Calculated properties

At the DFT (PBEsol) level, Li3NbS2Se2 (Cmm2) shows a Hill shear modulus of 5.86 GPa, a VRH Young's modulus of 14.89 GPa, a ν (Hill average) of 0.270, a longitudinal acoustic velocity (polycrystalline average) of 2.753 km/s and a polycrystalline shear wave velocity of 1.545 km/s. At the PET-MAD-S 1.6 (machine-learned potential) level, intermetallic Mg₅Ag₆In (Immm) shows a Hill shear modulus of 27.84 GPa, a VRH Young's modulus of 73.35 GPa, a ν (Hill average) of 0.317, a longitudinal acoustic velocity (polycrystalline average) of 3.939 km/s, a polycrystalline shear wave velocity of 2.038 km/s and a Debye temperature (elastic) of 258.1 K. At the PET-OMat-S (machine-learned potential) level, Ru2MoAl7Co (Cm) shows a Hill shear modulus of 61.03 GPa, a VRH Young's modulus of 161.0 GPa, a ν (Hill average) of 0.319, a longitudinal acoustic velocity (polycrystalline average) of 6.291 km/s, a polycrystalline shear wave velocity of 3.244 km/s and a Debye temperature (elastic) of 446.4 K. According to DFT (PBEsol), In₆As₅Sb (P3m1) has a Hill shear modulus of 24.35 GPa, a VRH Young's modulus of 63.33 GPa, a C11 of 89.57 GPa, a C12 of 37.59 GPa, a C13 of 30.70 GPa and a C33 of 98.18 GPa. At the PET-OMAD-S (machine-learned potential) level, In₆N₅As (P31m) shows a Hill shear modulus of 44.74 GPa, a VRH Young's modulus of 118.5 GPa, a C11 of 177.0 GPa, a C12 of 84.34 GPa, a C13 of 72.67 GPa and a C33 of 196.0 GPa. According to DFT (PBEsol), ordered In₀.₆Al₀.₄P₀.₈As₀.₂ (Imm2) has a Hill shear modulus of 35.66 GPa, a VRH Young's modulus of 91.78 GPa, a ν (Hill average) of 0.287, a Vickers hardness predicted by an empirical model of 5.385 GPa and a longitudinal acoustic velocity (polycrystalline average) of 5.348 km/s. According to PET-OMat-S (machine-learned potential), K4Cu2PSb (Amm2) has a Hill shear modulus of 10.02 GPa, a VRH Young's modulus of 25.88 GPa, a ν (Hill average) of 0.291, a longitudinal acoustic velocity (polycrystalline average) of 3.364 km/s, a polycrystalline shear wave velocity of 1.827 km/s and a Debye temperature (elastic) of 195.0 K. At the PET-OMAD-S (machine-learned potential) level, Al₃In₃P₂Bi₃Sb (Pmm2) shows a Hill shear modulus of 19.50 GPa, a VRH Young's modulus of 51.49 GPa, a ν (Hill average) of 0.320, a longitudinal acoustic velocity (polycrystalline average) of 3.579 km/s, a polycrystalline shear wave velocity of 1.840 km/s and a Debye temperature (elastic) of 198.1 K.